Calculated properties

Q: What does PBE+D3(BJ) give for HfSn3S4Se4 (Pm)?
A: The length of lattice vector a is 8.726 Å, the unit-cell edge length b is 3.728 Å, the c lattice constant is 8.870 Å, the crystal density is 5.653 g/cm^3, the mean nearest-neighbour (NN) spacing is 2.615 Å and the β (conventional cell) is 94.92 degrees.

Q: What does DFT (PBE) give for ferroelectric LiTaO₃?
A: The length of lattice vector a is 5.193 Å and the c lattice constant is 13.93 Å.
When LiTaO3 (R3c) is measured, a = 5.153, c = 13.755 Å (rhombohedral).

Q: What does DFT (LDA) give for rhombohedral ordered Cd₀.₅Zn₀.₅Se (#160)?
A: The length of lattice vector a is 4.088 Å and the c lattice constant is 20.24 Å.

Q: What does DFT (LDA) give for a magnesium dopant on an aluminum site (site 2 of 2) in orthorhombic indium aluminum nitride InAl₂N₃ (#36) (1 in every 8 substituted)?
A: The length of lattice vector a is 3.206 Å, the unit-cell edge length b is 16.95 Å, the c lattice constant is 5.260 Å, the ⟨dNN⟩ (dopant site, 4-fold coordination) is 2.042 Å and the relative variation of the volume per atom is 1.765 %.

Task: estimate the DFT (PBEsol) result for Sn substituting for Sb in Al3As2Sb (P3m1) (1 in 4).
Answer: length of lattice vector a 4.104 Å, c lattice constant 10.25 Å, ⟨dNN⟩ (dopant site, 4-fold coordination) 2.615 Å and relative variation of the volume per atom -0.226 %

Q: What does DFT (PBEsol) give for a (112̄0) slab of Na₂HCl (~7 Å thick ({110} of the parent cubic lattice))?
A: The length of lattice vector a is 6.429 Å, the unit-cell edge length b is 6.452 Å and the thickness d from the bottommost to the topmost atom is 6.239 Å.

Task: estimate the DFT (PBEsol) result for monoclinic ordered InGa₀.₅Al₀.₅O₃ (#8) (remark: doubtful).
Answer: length of lattice vector a 12.17 Å

Task: estimate the DFT (r2SCAN) result for a nanosheet of WSTe.
Answer: length of lattice vector a 3.364 Å, mean nearest-neighbour (NN) spacing 2.528 Å, thickness d from the bottommost to the topmost atom 3.362 Å and average distance d_avg from W to the 6 nearest atoms 2.573 Å

Q: What does DFT (PBEsol) give for monoclinic ordered Hf₀.₅Zr₀.₅O₂ (#4)?
A: The length of lattice vector a is 5.098 Å, the unit-cell edge length b is 5.183 Å, the c lattice constant is 5.268 Å, the crystal density is 8.074 g/cm^3, the mean nearest-neighbour (NN) spacing is 2.072 Å and the β (conventional cell) is 99.54 degrees.

Task: estimate the DFT (PBEsol) result for an antimony dopant on a selenium site in trigonal Mg₆S₅Se (#156) (1 in every 4 substituted).
Answer: length of lattice vector a 4.028 Å, c lattice constant 19.94 Å, ⟨dNN⟩ (dopant site, 4-fold coordination) 2.726 Å and relative variation of the volume per atom 1.004 %

Q: What does DFT (r2SCAN) give for As substituting for P (3-fold site) in Au2P3 (C2/m) (5.56% As)?
A: The length of lattice vector a is 5.895 Å, the unit-cell edge length b is 14.47 Å, the c lattice constant is 4.759 Å, the ⟨dNN⟩ (dopant site, 3-fold coordination) is 2.355 Å and the relative variation of the volume per atom is 0.865 %.

Task: estimate the DFT (PBEsol) result for a (110) film of Ba2YNbO6 (about 9 Å thick).
Answer: length of lattice vector a 5.952 Å, unit-cell edge length b 8.418 Å, mean nearest-neighbour (NN) spacing 2.142 Å and thickness d from the bottommost to the topmost atom 8.446 Å